Simulation summary

When the gas-phase ligand-exchange reaction TaF5 + Al(CH3)3 → Ta(CH3)F4 + Al(CH3)2F is calculated with transition-state theory with Eckart tunneling on r2SCAN-D4//ωB97X-D3(BJ) (remark: not checked against measurements; in ωB97M-V at 300 °C it's limited by collisions, so only an upper bound; overstated, as the saddle lies below the reactants), the log10 k_HPL at 100 °C (k in cm³/molecule/s) is -9.5, the log10 k_HPL at 200 °C (k in cm³/molecule/s) is -9.5, the log10 k_HPL at 300 °C (k in cm³/molecule/s) is -9.5 and the log10 k_HPL at 400 °C (k in cm³/molecule/s) is -9.7.

When the gas-phase reaction of Ir(acac)(CO)2 with SiH2Cl2 to give IrH(CO)2 and SiHCl2OC(CH3)(CHC(CH3)(O)) by ligand exchange (acac: acetylacetonate) is calculated with transition-state theory with Eckart tunneling on PBE0-D3(BJ)//ωB97X-D3(BJ) (remark: not checked against measurements), the log10 k_HPL at 100 °C (k in cm³/molecule/s) is -27.3, the log10 k_HPL at 200 °C (k in cm³/molecule/s) is -24.8, the log10 k_HPL at 300 °C (k in cm³/molecule/s) is -23.1 and the log10 k_HPL at 400 °C (k in cm³/molecule/s) is -21.9.

We ran transition-state theory with Eckart tunneling on PW6B95-D3(BJ)//ωB97X-D3(BJ) on the gas-phase reaction CH3CH2SH + cyclo[OSiH2OSiH2OSiH2OSiH2] → CH3CH2SSiH2OSiH2OSiH2OSiH2OH (second reactant: a molecular model of a siloxane ring of four Si; surface modeled: silica) (remark: not checked against measurements) and found that its log10 k_HPL at 100 °C (k in cm³/molecule/s) is -33.4, its log10 k_HPL at 200 °C (k in cm³/molecule/s) is -29.7, its log10 k_HPL at 300 °C (k in cm³/molecule/s) is -27.2 and its log10 k_HPL at 400 °C (k in cm³/molecule/s) is -25.5.

We ran transition-state theory with Eckart tunneling on PBE0-D3(BJ)//ωB97X-D3(BJ) on the gas-phase abstraction Ru(dmbd)(CO)3 + CH3 → Ru(CH3C(CH2)C(CH2)CH2)(CO)3 + CH4 (dmbd: 2,3-dimethylbutadiene) (remark: not checked against measurements) and found that its log10 k_HPL at 100 °C (k in cm³/molecule/s) is -16.9, its log10 k_HPL at 200 °C (k in cm³/molecule/s) is -16.2, its log10 k_HPL at 300 °C (k in cm³/molecule/s) is -15.8 and its log10 k_HPL at 400 °C (k in cm³/molecule/s) is -15.4.

When the gas-phase reaction HfCp2Cl2 + Si(OH)3(Si(OH)3) → Hf(Si(OH)3)Cp2Cl + SiCl(OH)3 (second reactant: a molecular model of an oxygen vacancy, which is an Si-Si bond; surface modeled: silica) is calculated with transition-state theory with Eckart tunneling on r2SCAN-D4//ωB97X-D3(BJ) (remark: not checked against measurements; another of the model's groups binds in the highest saddle, which may lie too low), the log10 k_HPL at 100 °C (k in cm³/molecule/s) is -33.8, the log10 k_HPL at 200 °C (k in cm³/molecule/s) is -30.5, the log10 k_HPL at 300 °C (k in cm³/molecule/s) is -28.3 and the log10 k_HPL at 400 °C (k in cm³/molecule/s) is -26.7.

When the gas-phase ligand-exchange reaction TiBr4 + SiH2Cl2 → TiHBr3 + SiHBrCl2 is calculated with transition-state theory with Eckart tunneling on ωB97M-V//ωB97X-D3(BJ) (remark: not checked against measurements; part of the path wasn't followed, so the barrier may be higher), the log10 k_HPL at 100 °C (k in cm³/molecule/s) is -30.7, the log10 k_HPL at 200 °C (k in cm³/molecule/s) is -27.3, the log10 k_HPL at 300 °C (k in cm³/molecule/s) is -25.1 and the log10 k_HPL at 400 °C (k in cm³/molecule/s) is -23.5.

When the gas-phase reaction of Ir(acac)(CO)2 with SiCl4 to give IrCl(CO)2 and SiCl3OC(CH3)(CHC(CH3)(O)) by ligand exchange (acac: acetylacetonate) is calculated with transition-state theory with Eckart tunneling on PBE0-D3(BJ)//ωB97X-D3(BJ) (remark: not checked against measurements), the log10 k_HPL at 100 °C (k in cm³/molecule/s) is -29.0, the log10 k_HPL at 200 °C (k in cm³/molecule/s) is -26.2, the log10 k_HPL at 300 °C (k in cm³/molecule/s) is -24.3 and the log10 k_HPL at 400 °C (k in cm³/molecule/s) is -23.0.

When the gas-phase abstraction pathway from MoOCl4 + H to MoOCl3 + HCl is calculated with transition-state theory with Eckart tunneling on r2SCAN-D4//ωB97X-D3(BJ) (remark: not checked against measurements), the log10 k_HPL at 100 °C (k in cm³/molecule/s) is -8.8, the log10 k_HPL at 200 °C (k in cm³/molecule/s) is -8.9, the log10 k_HPL at 300 °C (k in cm³/molecule/s) is -9.0 and the log10 k_HPL at 400 °C (k in cm³/molecule/s) is -9.0.

When the gas-phase ligand exchange Ga(CH3)3 + SiH2Cl2 → Ga(CH3)2Cl + SiH2ClCH3 is calculated with transition-state theory with Eckart tunneling on CCSD(T)//ωB97X-D3(BJ) (remark: not checked against measurements; its basis overbinds saddles with such heavy atoms, so the barrier is probably too low), the log10 k_HPL at 100 °C (k in cm³/molecule/s) is -29.7, the log10 k_HPL at 200 °C (k in cm³/molecule/s) is -26.6, the log10 k_HPL at 300 °C (k in cm³/molecule/s) is -24.5 and the log10 k_HPL at 400 °C (k in cm³/molecule/s) is -23.0.

When the gas-phase reaction HfCpCl3 + Si(NH2)(OSiH3)3 → Hf(NHSi(OSiH3)3)Cl3 + CpH (second reactant: a molecular model of an amino group on oxide; surface modeled: silicon oxynitride) is calculated with transition-state theory with Eckart tunneling on PW6B95-D3(BJ)//ωB97X-D3(BJ) (remark: not checked against measurements; another of the model's groups binds in the highest saddle, which may lie too low), the log10 k_HPL at 100 °C (k in cm³/molecule/s) is -29.3, the log10 k_HPL at 200 °C (k in cm³/molecule/s) is -27.1, the log10 k_HPL at 300 °C (k in cm³/molecule/s) is -25.6 and the log10 k_HPL at 400 °C (k in cm³/molecule/s) is -24.5.

We ran transition-state theory with Eckart tunneling on ωB97M-V//ωB97X-D3(BJ) on the gas-phase silylation Ta(CH3)3Cl2 + Si2H6 → Ta(SiH3)(CH3)3Cl + SiH3Cl (remark: not checked against measurements) and found that its log10 k_HPL at 100 °C (k in cm³/molecule/s) is -40.6, its log10 k_HPL at 200 °C (k in cm³/molecule/s) is -35.3, its log10 k_HPL at 300 °C (k in cm³/molecule/s) is -31.8 and its log10 k_HPL at 400 °C (k in cm³/molecule/s) is -29.4.

We ran transition-state theory with Eckart tunneling on CCSD(T)//ωB97X-D3(BJ) on the gas-phase addition reaction of MoO2Cl2 with H2 giving Mo(OH)2Cl2 (remark: not checked against measurements; needs a change of spin, so may be far slower; may be far slower at low pressure; a path in another spin may be far faster; its basis overbinds saddles with such heavy atoms, so the barrier is probably too low) and found that its singlet-channel log₁₀[k∞(100 °C)/(cm³ molecule⁻¹ s⁻¹)] is -39.6, its singlet-channel log₁₀[k∞(200 °C)/(cm³ molecule⁻¹ s⁻¹)] is -34.7, its singlet-channel log₁₀[k∞(300 °C)/(cm³ molecule⁻¹ s⁻¹)] is -31.0 and its singlet-channel log₁₀[k∞(400 °C)/(cm³ molecule⁻¹ s⁻¹)] is -28.4.